Simulation summary

At the HSE06 level, tetragonal Cs2GeBr2Cl2 (space group I4/mmm) shows a computed band gap of 1.76 eV.